Simulation summary

| compound | system | method | remark | zinc-67 quadrupolar coupling C_Q [MHz] | asymmetry parameter η of the electric field gradient tensor |
|---|---|---|---|---|---|
| amorphous In-Ga-Zn oxide (In:Ga:Zn = 1:1:2) | Zn atom (bonded to 3 O at 1.92 to 2.08 Å), defect-free, quenched sample 2 | DFT (r2SCAN) | such values missed their lab check; a learned potential made the glass | 31.0 | 0.87 |
| glassy InGaZnO4 | Zn atom (bonded to 5 O; 3.95 Å from the defect) at an O vacancy holding one H (charge -1; as H on metal; the missing O was bonded to 1 In, 1 Ga and 2 Zn; nearest metals Ga at 1.7 Å, Zn at 2.0 Å, Zn at 2.4 Å, In at 3.1 Å and Ga at 3.2 Å) | DFT (r2SCAN) | such values missed their lab check; a learned potential made the glass; it may ionize in a larger cell; metals trap two of the electrons, and in HSE06 such forms are almost never as stable as charge +1 | 15.7 | 0.57 |